Relaxed structures from a DFT study of CH3 adsorbed on Al/Rh-terminated RhAl(110) precovered with 15.8 Rh per nm²

They can include metastable forms and reference structures, such as a clean host or a free molecule. Learned potentials proposed many of the starting structures, and made any amorphous part.

A slab (Al32CH3Rh48), relaxed in rev-vdW-DF2 with the first 32 atoms held:
84
Lattice="10.3569 0 0 -3.4523 9.7646 0 0 0 25" pbc="T T F"
Rh 0.863 1.221 6
Al 3.452 1.221 6
Rh 6.042 1.221 6
Al 8.631 1.221 6
Al 0 3.662 6
Rh 2.589 3.662 6
Al 5.178 3.662 6
Rh 7.768 3.662 6
Rh -0.863 6.103 6
Al 1.726 6.103 6
Rh 4.315 6.103 6
Al 6.905 6.103 6
Al -1.726 8.544 6
Rh 0.863 8.544 6
Al 3.452 8.544 6
Rh 6.042 8.544 6
Al 0 0 8.114
Rh 2.589 0 8.114
Al 5.178 0 8.114
Rh 7.768 0 8.114
Rh -0.863 2.441 8.114
Al 1.726 2.441 8.114
Rh 4.315 2.441 8.114
Al 6.905 2.441 8.114
Al -1.726 4.882 8.114
Rh 0.863 4.882 8.114
Al 3.452 4.882 8.114
Rh 6.042 4.882 8.114
Rh -2.589 7.324 8.114
Al 0 7.324 8.114
Rh 2.589 7.324 8.114
Al 5.179 7.324 8.114
Rh 0.872 1.218 10.212
Al 3.467 1.216 10.217
Rh 6.052 1.208 10.22
Al 8.643 1.214 10.221
Al -0.022 3.646 10.192
Al 5.156 3.642 10.192
Rh 2.563 3.662 10.194
Rh 7.74 3.666 10.194
Rh -0.867 6.107 10.188
Rh 4.308 6.107 10.182
Al -1.695 8.538 10.238
Rh 0.898 8.538 10.241
Rh 6.071 8.538 10.244
Al 1.738 6.119 10.255
Al 6.912 6.128 10.262
Al 3.491 8.533 10.257
Rh 0.729 4.885 12.224
Rh 5.889 4.896 12.211
Rh 2.629 0.025 12.256
Rh 7.833 0.032 12.286
Rh 4.281 2.45 12.255
Rh 9.448 2.459 12.25
Rh 2.728 7.316 12.344
Rh -2.459 7.361 12.341
Al 1.691 2.449 12.43
Al 6.868 2.464 12.427
Al 3.304 4.828 12.356
Al 8.48 4.851 12.351
Al 0.083 0.002 12.46
Al 0.162 7.341 12.487
Al 1.81 9.759 12.456
Al 5.357 7.39 12.587
Rh -0.821 5.816 14.315
Rh 4.342 5.831 14.309
Rh 9.249 0.954 14.448
Rh 2.98 3.389 14.423
Rh 8.158 3.399 14.418
Rh 4.059 0.92 14.463
Rh 1.471 0.965 14.456
Rh 6.632 1.003 14.471
Rh 0.399 3.42 14.462
Rh 5.581 3.448 14.457
Rh 1.755 5.732 14.482
Rh 6.948 5.714 14.453
Rh -0.721 8.427 14.521
Rh 7.02 8.317 14.649
Rh 1.851 8.368 14.605
Rh 4.398 8.449 14.711
C 5.491 8.424 16.471
H 6.633 8.518 16.535
H 5.242 7.471 16.964
H 5.13 9.284 17.054

A slab (Al32CH3Rh48), relaxed in rev-vdW-DF2 with the first 32 atoms held:
84
Lattice="10.3569 0 0 -3.4523 9.7646 0 0 0 25" pbc="T T F"
Rh 0.863 1.221 6
Al 3.452 1.221 6
Rh 6.042 1.221 6
Al 8.631 1.221 6
Al 0 3.662 6
Rh 2.589 3.662 6
Al 5.178 3.662 6
Rh 7.768 3.662 6
Rh -0.863 6.103 6
Al 1.726 6.103 6
Rh 4.315 6.103 6
Al 6.905 6.103 6
Al -1.726 8.544 6
Rh 0.863 8.544 6
Al 3.452 8.544 6
Rh 6.042 8.544 6
Al 0 0 8.114
Rh 2.589 0 8.114
Al 5.178 0 8.114
Rh 7.768 0 8.114
Rh -0.863 2.441 8.114
Al 1.726 2.441 8.114
Rh 4.315 2.441 8.114
Al 6.905 2.441 8.114
Al -1.726 4.882 8.114
Rh 0.863 4.882 8.114
Al 3.452 4.882 8.114
Rh 6.042 4.882 8.114
Rh -2.589 7.324 8.114
Al 0 7.324 8.114
Rh 2.589 7.324 8.114
Al 5.179 7.324 8.114
Rh 0.875 1.214 10.217
Al 3.465 1.213 10.218
Rh 6.051 1.216 10.217
Al 8.643 1.215 10.222
Al -0.022 3.643 10.189
Al 5.163 3.649 10.205
Rh 2.564 3.664 10.189
Rh 7.741 3.661 10.192
Rh -0.867 6.111 10.185
Rh 4.317 6.105 10.194
Al -1.699 8.537 10.243
Rh 0.892 8.539 10.239
Al 3.481 8.538 10.243
Rh 6.071 8.539 10.239
Al 1.738 6.121 10.253
Al 6.916 6.114 10.262
Rh 4.277 2.459 12.246
Rh 9.443 2.466 12.246
Rh 0.728 4.884 12.211
Rh 2.624 0.013 12.269
Rh 7.803 0.014 12.265
Al 3.317 4.835 12.346
Rh 5.931 4.88 12.25
Rh -2.47 7.311 12.342
Rh 2.717 7.325 12.335
Al 1.687 2.45 12.431
Al 8.489 4.825 12.359
Al 0.069 0.003 12.456
Al 5.245 0.001 12.456
Al 6.863 2.445 12.468
Al 5.34 7.347 12.491
Al 0.159 7.354 12.49
Rh -0.819 5.862 14.281
Rh 4.325 5.869 14.296
Rh 2.982 3.428 14.414
Rh 0.405 3.451 14.447
Rh 6.69 0.94 14.489
Rh 1.509 0.992 14.474
Rh 4.119 0.99 14.469
Rh 9.287 0.96 14.469
Rh 5.542 3.419 14.529
Rh 8.18 3.387 14.451
Rh 1.753 5.751 14.464
Rh 6.936 5.791 14.536
Rh 1.882 8.376 14.604
Rh 7.082 8.403 14.615
Rh -0.664 8.484 14.557
Rh 4.52 8.462 14.553
C 6.79 4.269 16.101
H 7.73 3.747 16.446
H 6.87 5.337 16.494
H 5.949 3.834 16.689

A slab (Al32CH3Rh48), relaxed in rev-vdW-DF2 with the first 32 atoms held:
84
Lattice="10.3569 0 0 -3.4523 9.7646 0 0 0 25" pbc="T T F"
Rh 0.863 1.221 6
Al 3.452 1.221 6
Rh 6.042 1.221 6
Al 8.631 1.221 6
Al 0 3.662 6
Rh 2.589 3.662 6
Al 5.178 3.662 6
Rh 7.768 3.662 6
Rh -0.863 6.103 6
Al 1.726 6.103 6
Rh 4.315 6.103 6
Al 6.905 6.103 6
Al -1.726 8.544 6
Rh 0.863 8.544 6
Al 3.452 8.544 6
Rh 6.042 8.544 6
Al 0 0 8.114
Rh 2.589 0 8.114
Al 5.178 0 8.114
Rh 7.768 0 8.114
Rh -0.863 2.441 8.114
Al 1.726 2.441 8.114
Rh 4.315 2.441 8.114
Al 6.905 2.441 8.114
Al -1.726 4.882 8.114
Rh 0.863 4.882 8.114
Al 3.452 4.882 8.114
Rh 6.042 4.882 8.114
Rh -2.589 7.324 8.114
Al 0 7.324 8.114
Rh 2.589 7.324 8.114
Al 5.179 7.324 8.114
Rh 0.875 1.214 10.217
Al 3.466 1.213 10.218
Rh 6.051 1.216 10.217
Al 8.643 1.215 10.222
Al -0.022 3.643 10.189
Al 5.164 3.648 10.206
Rh 2.564 3.664 10.189
Rh 7.742 3.661 10.192
Rh -0.867 6.111 10.184
Rh 4.317 6.104 10.194
Al -1.698 8.537 10.242
Rh 0.892 8.539 10.239
Al 3.481 8.538 10.243
Rh 6.071 8.538 10.239
Al 1.738 6.121 10.253
Al 6.917 6.114 10.262
Rh 4.279 2.459 12.248
Rh 9.444 2.466 12.246
Rh 0.728 4.883 12.211
Rh 2.624 0.014 12.268
Rh 7.803 0.013 12.265
Al 3.317 4.835 12.345
Rh 5.931 4.881 12.251
Rh -2.47 7.312 12.34
Rh 2.717 7.326 12.335
Al 1.688 2.45 12.43
Al 8.489 4.826 12.359
Al 0.07 0.004 12.455
Al 5.245 0.002 12.455
Al 6.865 2.445 12.468
Al 5.34 7.346 12.493
Al 0.159 7.353 12.492
Rh -0.82 5.86 14.281
Rh 4.325 5.865 14.296
Rh 2.981 3.428 14.415
Rh 0.406 3.453 14.447
Rh 6.688 0.94 14.488
Rh 1.505 0.994 14.473
Rh 4.114 0.985 14.469
Rh 9.283 0.956 14.467
Rh 5.541 3.416 14.527
Rh 8.18 3.387 14.451
Rh 1.753 5.753 14.462
Rh 6.935 5.793 14.534
Rh 1.88 8.375 14.604
Rh 7.079 8.403 14.613
Rh -0.669 8.481 14.558
Rh 4.517 8.459 14.553
C 6.796 4.272 16.099
H 7.734 3.746 16.444
H 6.871 5.335 16.503
H 5.949 3.826 16.672

A slab (Al32CH3Rh48), relaxed in rev-vdW-DF2 with the first 32 atoms held:
84
Lattice="10.3569 0 0 -3.4523 9.7646 0 0 0 25" pbc="T T F"
Rh 0.863 1.221 6
Al 3.452 1.221 6
Rh 6.042 1.221 6
Al 8.631 1.221 6
Al 0 3.662 6
Rh 2.589 3.662 6
Al 5.178 3.662 6
Rh 7.768 3.662 6
Rh -0.863 6.103 6
Al 1.726 6.103 6
Rh 4.315 6.103 6
Al 6.905 6.103 6
Al -1.726 8.544 6
Rh 0.863 8.544 6
Al 3.452 8.544 6
Rh 6.042 8.544 6
Al 0 0 8.114
Rh 2.589 0 8.114
Al 5.178 0 8.114
Rh 7.768 0 8.114
Rh -0.863 2.441 8.114
Al 1.726 2.441 8.114
Rh 4.315 2.441 8.114
Al 6.905 2.441 8.114
Al -1.726 4.882 8.114
Rh 0.863 4.882 8.114
Al 3.452 4.882 8.114
Rh 6.042 4.882 8.114
Rh -2.589 7.324 8.114
Al 0 7.324 8.114
Rh 2.589 7.324 8.114
Al 5.179 7.324 8.114
Rh 0.867 1.218 10.216
Al 3.461 1.208 10.219
Rh 6.05 1.213 10.213
Al 8.639 1.218 10.232
Al 5.165 3.648 10.189
Al -0.011 3.661 10.213
Rh 2.565 3.657 10.18
Rh 7.747 3.664 10.189
Rh -0.856 6.108 10.201
Rh 4.316 6.109 10.178
Al -1.705 8.537 10.243
Rh 0.888 8.536 10.236
Rh 6.063 8.541 10.243
Al 1.732 6.109 10.261
Al 6.917 6.123 10.254
Al 3.473 8.535 10.253
Rh 4.275 2.459 12.229
Rh 5.922 4.894 12.222
Rh 2.615 0.002 12.261
Rh 7.787 0.012 12.277
Rh 9.453 2.486 12.254
Al 3.343 4.847 12.298
Rh 0.786 4.862 12.277
Al 8.511 4.855 12.343
Rh -2.472 7.324 12.337
Rh 2.695 7.302 12.317
Al 1.684 2.425 12.426
Al 6.864 2.451 12.433
Al 0.043 0.013 12.46
Al 5.225 0.003 12.46
Al 0.154 7.33 12.488
Al 5.326 7.36 12.508
Rh -0.831 5.867 14.308
Rh 4.276 5.881 14.281
Rh 2.929 3.472 14.353
Rh 8.122 3.454 14.402
Rh 1.487 0.943 14.466
Rh 4.087 1.03 14.478
Rh 6.658 0.985 14.475
Rh 9.275 1.018 14.487
Rh 0.338 3.345 14.501
Rh 5.528 3.429 14.461
Rh 6.89 5.763 14.493
Rh 1.882 8.387 14.582
Rh 7.05 8.385 14.596
Rh -0.659 8.47 14.557
Rh 4.5 8.496 14.582
Rh 1.704 5.728 14.831
C 1.567 5.69 16.861
H 0.825 4.947 17.188
H 2.567 5.428 17.241
H 1.277 6.699 17.193

A slab (Al32CH3Rh48), relaxed in rev-vdW-DF2 with the first 32 atoms held:
84
Lattice="10.3569 0 0 -3.4523 9.7646 0 0 0 25" pbc="T T F"
Rh 0.863 1.221 6
Al 3.452 1.221 6
Rh 6.042 1.221 6
Al 8.631 1.221 6
Al 0 3.662 6
Rh 2.589 3.662 6
Al 5.178 3.662 6
Rh 7.768 3.662 6
Rh -0.863 6.103 6
Al 1.726 6.103 6
Rh 4.315 6.103 6
Al 6.905 6.103 6
Al -1.726 8.544 6
Rh 0.863 8.544 6
Al 3.452 8.544 6
Rh 6.042 8.544 6
Al 0 0 8.114
Rh 2.589 0 8.114
Al 5.178 0 8.114
Rh 7.768 0 8.114
Rh -0.863 2.441 8.114
Al 1.726 2.441 8.114
Rh 4.315 2.441 8.114
Al 6.905 2.441 8.114
Al -1.726 4.882 8.114
Rh 0.863 4.882 8.114
Al 3.452 4.882 8.114
Rh 6.042 4.882 8.114
Rh -2.589 7.324 8.114
Al 0 7.324 8.114
Rh 2.589 7.324 8.114
Al 5.179 7.324 8.114
Rh 0.872 1.216 10.217
Al 3.464 1.215 10.222
Rh 6.053 1.214 10.217
Al 8.644 1.213 10.218
Al -0.015 3.648 10.205
Al 5.156 3.643 10.189
Rh 2.563 3.661 10.192
Rh 7.742 3.664 10.189
Rh -0.861 6.105 10.194
Rh 4.311 6.111 10.185
Al -1.697 8.538 10.243
Rh 0.893 8.538 10.239
Al 3.48 8.537 10.242
Rh 6.071 8.539 10.239
Al 1.738 6.115 10.262
Al 6.916 6.121 10.253
Rh 4.265 2.466 12.247
Rh 9.456 2.459 12.247
Rh 5.906 4.883 12.211
Rh 2.624 0.014 12.265
Rh 7.802 0.014 12.269
Al 8.496 4.836 12.345
Rh 0.752 4.88 12.25
Rh -2.461 7.326 12.335
Rh 2.709 7.312 12.341
Al 6.866 2.45 12.43
Al 3.311 4.825 12.359
Al 0.066 0.002 12.455
Al 5.248 0.004 12.455
Al 1.686 2.446 12.468
Al 0.162 7.346 12.492
Al 5.338 7.354 12.492
Rh -0.853 5.867 14.296
Rh 4.359 5.862 14.281
Rh 8.16 3.429 14.415
Rh 5.585 3.454 14.447
Rh 1.51 0.941 14.487
Rh 4.106 0.956 14.467
Rh 6.685 0.994 14.473
Rh 9.295 0.988 14.469
Rh 0.364 3.418 14.528
Rh 3.002 3.387 14.451
Rh 1.757 5.792 14.533
Rh 6.932 5.754 14.461
Rh 1.902 8.403 14.614
Rh 7.058 8.376 14.603
Rh -0.661 8.46 14.553
Rh 4.512 8.484 14.558
C 1.617 4.271 16.098
H 2.557 3.748 16.443
H 1.695 5.337 16.495
H 0.773 3.833 16.681
